Calculated properties

ferroelectric Pca2_1 Hf0.5Zr0.5O2(001) film sandwiched between Ti-terminated TiN(111) electrodes under short-circuit conditions, 8 cation planes thick, ordered alloy, rock-salt TiN strained to fit the film, abrupt single-domain model, polarization counted from cubic fluorite, with Ta in place of all the outermost cations and 1/2 O added for each outermost cation at its top interface, polarized away from the top interface | RPBE on r2SCAN+rVV10 geometries (remark: the same calculation in HSE06 missed its lab check; the film became distorted at an interface) | Φn (P pointing away from the interface): 1.16 eV | n-type SBH (polarization into the interface): 0.30 eV | hole Schottky barrier height with polarization pointing away from the interface: 2.96 eV | p-type Schottky barrier with polarisation pointing towards the interface: 3.82 eV
a shorted capacitor of polar (Pca21) Hf0.5Zr0.5O2 (111) between Pt(111) electrodes, 6 cation planes thick, ordered alloy, fcc Pt strained to fit the film, abrupt single-domain model, polarization counted from cubic fluorite, with 1 O added for each outermost cation at its top interface, polarized toward the top interface | HSE06 band edges on the r2SCAN+rVV10 line-up (remark: this method missed its lab check; an electrode reconstructed) | Φn (P pointing away from the interface): 3.03 eV | n-type SBH (polarization into the interface): 3.78 eV | hole Schottky barrier height with polarization pointing away from the interface: 2.75 eV | p-type Schottky barrier with polarisation pointing towards the interface: 2.00 eV